DFT results

| Compound | Symmetry | Case | Functional | Remark | Result | experimental value |
|---|---|---|---|---|---|---|
| theta-Al2O3 | C2/m | - | PBE+D3(BJ) | doubtful: it includes the strain energy of another functional's geometry | formation energy -3.08 eV/atom | Al2O3 (phase not stated): formation enthalpy -1676 kJ/mol (298.15 K) |
| R-phase BiFeO$_{3}$ | - | $\mathrm{Pb_{Bi}}$, site fraction 1/6 | PBEsol | - | net spin moment of the cell 1 μB; largest spin moment on one atom 3.628 μB | - |
| (100)-oriented TiAl3-type VPd$_{3}$ surface | - | 7.6 Å thick film | PBEsol | - | surface energy 2.24 J/m2 | - |
| (101)-oriented CaCo$_{2}$Ge$_{2}$ surface | I4/mmm | 11.1 Å thick film | optB86b-vdW | - | computed band gap 0.00 eV | - |
| 1T-CrTe$_{2}$ | - | atomically thin sheet, layer count 3 | PBEsol | - | magnetic moment 0.83 μB/atom | - |
| Al$_{4}$PBi$_{2}$Sb | P3m1 | $\mathrm{V_{Sb}}^{0}$, 32-atom simulation cell, with respect to the elemental phases | r2SCAN | - | formation energy 3.36 eV | - |
| orthorhombic ZnGeN2 | Pna21 | (100) surface, 5.4 Å film | LDA | - | ionization potential 5.84 eV | - |
| (001)-oriented rock-salt YN surface | Fm$\bar{3}$m | 4.9 Å thick film | LDA | - | electron affinity 2.70 eV | - |
| (010)-oriented CuSc surface | Cmcm | 9.9 Å thick film | PET-OMAD-S (machine-learned potential) | - | surface energy 1.10 J/m2 | - |
| (110)-oriented rock-salt PbSe surface | - | 19.2 Å thick film | r2SCAN | - | ionization potential 4.43 eV | - |
| Ge$_{3}$Si$_{3}$N$_{8}$ | Imm2 | $\mathrm{B_{Ge}}$ (6-fold site), site fraction 1/6 | PBEsol | - | net spin moment of the cell 0.998 μB; largest spin moment on one atom 0.176 μB | - |
| SnSSe | - | neutral Sn vacancy (next to 2 S and 4 Se) in a sheet, 27-atom cell | r2SCAN | doubtful | ionization potential 6.11 eV | - |
| Ge3Si | C2/m | Bi substituting for Ge (site 3 of 3), 4.17% Bi | GFN1-xTB (tight binding) | - | computed gap between filled and empty levels 0.000 eV | - |
| (100)-oriented InCu$_{3}$O$_{2}$ surface | P2 | 13.7 Å thick film | PBE+U | - | computed band gap 0.00 eV | - |
| rock-salt NaF | - | $\mathrm{F_{i}}^{0}$, 32 atoms per supercell | PBEsol | doubtful | net spin moment of the cell 1 μB | - |
| rock-salt LiCl | Fm-3m | (110) surface, 16.1 Å film | PBEsol | - | surface energy 0.38 J/m2 | - |
| ZnCdSe$_{2}$ | R3m | $\mathrm{V_{Zn}}^{0}$, 28 atoms per supercell | vdW-DF-C09 | doubtful | net spin moment of the cell 0.282 μB; largest spin moment on one atom 0.051 μB | - |
| TaNbO$_{5}$ | P2/m | $\mathrm{P_{O}}$ (next to 2 Nb), site fraction 1/20 | PBE | - | net spin moment of the cell 0.999 μB; largest spin moment on one atom 0.332 μB | - |
| Li$_{2}$TiWO$_{6}$ | R3 | $\mathrm{Li_{Ti}}^{0}$, 40 atoms per supercell | PBE | - | net spin moment of the cell 3 μB; largest spin moment on one atom 0.609 μB | - |
| ZrTiS$_{2}$Se$_{2}$ | P3m1 | $\mathrm{As_{S}}$ (next to 3 Ti), site fraction 1/8 | r2SCAN+D3(BJ)-ATM | - | computed gap between filled and empty levels 0.000 eV | - |
| (100)-oriented Ga$_{3}$As$_{2}$Sb surface | C2 | 6.2 Å thick film | PW91 | - | electron affinity 4.60 eV | - |
| NiSnSb$_{2}$ | R3m | - | LDA | - | formation energy 0.11 eV/atom | - |
| BiSb5Se2Te7 | Cm | - | SevenNet-l3i5+D3(BJ) (machine-learned potential) | - | bulk modulus 36 GPa | - |
| (11$\bar{2}$0)-oriented NiFe surface | R$\bar{3}$m | 8.7 Å thick film | PBEsol | - | work function 4.41 eV | - |
| PtCuAl$_{4}$ | R$\bar{3}$m | $\mathrm{C_{i}}^{0}$, 24 atoms per supercell | r2SCAN+SOC | - | density of states within about 0.4 eV of the Fermi level 0.297 states/eV per atom | - |
| (100)-oriented ScNbSi$_{2}$ surface | Pmn2$_{1}$ | 3.7 Å thick film | PET-OMat-S (machine-learned potential) | - | surface energy 1.69 J/m2 | - |
| GdB12 | Fm-3m | - | PBEsol | - | magnetic moment 0.53 μB/atom | - |
| dhcp Al | P63/mmc | (0001) surface, 16.2 Å film | r2SCAN | - | work function 4.10 eV | Al (Fm-3m): work function 4.24 eV (298 K, contact potential difference) |
| CuZn$_{2}$InSe$_{4}$ | I$\bar{4}$2m | $\mathrm{V_{Zn}}^{0}$, 32-atom simulation cell, with respect to the elemental phases | PBEsol | - | formation energy 2.22 eV | - |
| (11$\bar{2}$0)-oriented CaAl$_{2}$Si$_{2}$ surface | P$\bar{3}$m1 | 8.3 Å thick film | PBE | - | mean distance to the nearest neighbour 2.582 Å; distance between the film's outermost nuclei 6.570 Å; shortest distance between two atoms 2.454 Å | - |
| 6H-SiC | P63mc | Al substituting for Si (site 1 of 3), 1 in 24 | PBEsol | - | lattice constant a 3.084 Å; lattice constant c 15.18 Å; mean distance from the doped site to its 4 nearest neighbours 1.977 Å; change in volume per atom 0.670 % | - |
| Sc$_{3}$AlGaN$_{5}$ | Imm2 | - | HSE06+D3(BJ)-ATM | - | computed band gap 1.96 eV | - |